First-principles data

| crystal | space group | system | theory | remark | result |
|---|---|---|---|---|---|
| amorphous phase of InGaZnO₄ (270 K/ps quench) | - | O atom (bonded to 1 Ga and 3 Zn; 2.95 Å from the defect) at an O vacancy holding one H (charge +1; as H on metal; the missing O was bonded to 1 In, 1 Ga and 2 Zn; nearest metals Zn at 1.6 Å, In at 2.2 Å, Zn at 2.6 Å, Ga at 3.1 Å and In at 3.4 Å) | LAK on r2SCAN geometries | such values missed their lab check; a learned potential made the glass; includes a lasting rearrangement of the glass; the sign means little, as η is near 1 | ¹⁷O quadrupole coupling constant (C_Q) 3.09 MHz |
| reaction cyclo[CH(SiH3)CHCHCHCH]* → (Cp)* + SiH3* on Si/Ti-terminated C54-TiSi2(131) (axes a < b < c) | - | - | harmonic transition-state theory on optB88-vdW//rev-vdW-DF2 | the same calculation in rev-vdW-DF2 missed its lab check on barriers | log10 of the forward rate coefficient in s⁻¹ at 200 °C 7.1; log10 of the forward rate coefficient in s⁻¹ at 300 °C 8.2; log10 of the forward rate coefficient in s⁻¹ at 400 °C 9.0; base-10 logarithm of the per-site reverse rate constant in s⁻¹ at 300 °C and unit coverages -3.5; log₁₀ of the surface reaction probability per collision from the gas phase at 300 °C 0.0 |
| NiAl(110) (clean surface) | - | C atom (bonded to 2 H, N and C; one of 2 alike) of intact adsorbed HNEt2, coverage 1.08 per nm² | PBEsol ΔSCF on r2SCAN+rVV10 geometries | its lab check passed, but had no case like this; the hole is probably overscreened in this small cell | C 1s core-electron binding energy (CEBE) from EF on a scale anchored to one measured line 285.98 eV |
| perovskite-type BaTiO₃ | - | (110) film at 0% biaxial strain, space group R3m | PBEsol | not checked against measurements | theoretical VBM–CBM gap 2.32 eV |
| gaseous MoCl3(PMe3)⁻ | - | quintet, anion of: trichloro(trimethylphosphine)molybdenum | ωB97X-D3(BJ) | - | most positive spin population of an individual chlorine atom from Hirshfeld analysis 0.13; net spin population on the trimethylphosphane ligand from Hirshfeld partitioning 0.19 |
| amorphous oxide with a metal composition of In:Ga:Zn = 1:3:2 | - | Ga atom (neighbours O at 1.88, 1.92, 1.93 and 1.96 Å; nearest metal Ga at 2.87 Å; 1.7 Å from the defect) at an O vacancy (charge +1; the missing O was bonded to 2 Ga and 1 Zn; nearest metals Ga at 1.7 Å, Ga at 1.7 Å, Zn at 2.6 Å, Ga at 3.3 Å and Zn at 3.5 Å) | r2SCAN | not checked against measurements; a learned potential made the glass; this method's Ga and In couplings were 30 to 70% too small in two measured radicals; the isotropic part lacks core polarization; this form is never the stable one in HSE06 | ⁶⁹Ga isotropic hyperfine coupling constant 329 MHz; smallest-magnitude ⁶⁹Ga A-tensor principal value 308 MHz; intermediate-magnitude principal value of the ⁶⁹Ga hyperfine tensor 312 MHz; largest-magnitude principal value of the ⁶⁹Ga hyperfine tensor 367 MHz |
| CH₃C(CH)NC(CH₃)NC(CH₂)CH₂(ads) → CH₃C(C)NC(CH₃)NC(CH₂)CH₂(ads) + H(ads) on the Cu(111) surface | - | - | rev-vdW-DF2 | not checked against measurements | reaction energy with each species adsorbed separately 1.02 eV |
| gas-phase dissociative ionization e⁻ + MeCHO → CH2CHO⁺ (rearranged) + H + 2 e⁻ | - | parent molecule: acetaldehyde | B2GP-PLYP-D3(BJ)//ωB97X-D3(BJ) | this method's mean absolute error is over its lab check's limit | thermodynamic energy threshold E_thr at 0 K 13.09 eV |
| a-InZnO (In:Zn = 1:2) | - | Zn atom (with a share of the trapped electrons; neighbours O at 1.92, 1.96 and 2.02 Å; nearest metal In at 2.67 Å; 1.98 Å from the defect) at an O vacancy (charge 0; the missing O was bonded to 2 In and 2 Zn; nearest metals In at 2.0 Å, Zn at 2.0 Å, Zn at 2.1 Å, In at 2.4 Å and Zn at 3.4 Å) | LAK on r2SCAN geometries | such values missed their lab check; a learned potential made the glass; it may ionize in a larger cell; the sign means little, as η is near 1 | C_Q (e²qQ/h) of ⁶⁷Zn -26.8 MHz; quadrupolar asymmetry 0.97 |
| cubic indium sesquioxide | - | selenium-on-oxygen substitution | r2SCAN with HSE06 band edges | such peaks were too low in GaN | PL band maximum ħω_max for radiative capture of a VBM hole in charge state 0 0.79 eV |
| a free-standing (111) film of 2 cation layers cut from non-polar orthorhombic (Pbcn) HfO2 | - | indexed on a 4.9 × 5.7 × 5.2 Å cell, bare | PBEsol on r2SCAN+rVV10 geometries | not checked against measurements | surface formation energy (mean of both faces) 1.35 J m⁻²; E_rel (reference: bulk monoclinic P21/c) 1143.3 meV per cation; ΔE_bulk of the parent phase relative to the m-phase (P21/c) 133.1 meV per cation; abs(E_vac(top face) − E_vac(bottom face)) 0.00 eV |
| tetragonal Mo5Si3 | I4/mcm | averaged over orientations, single crystal with fully diffuse surfaces | PBEsol + a Boltzmann size-effect model | not checked against measurements; its bulk resistivity comes from a calculation that missed its lab check | resistivity at 295 K for a film thickness of 5 nm 59.3 micro-ohm cm; resistivity at 295 K for a film thickness of 10 nm 51.2 micro-ohm cm; resistivity at 295 K for a film thickness of 20 nm 47.3 micro-ohm cm; resistivity at 295 K for a film thickness of 50 nm 45.2 micro-ohm cm |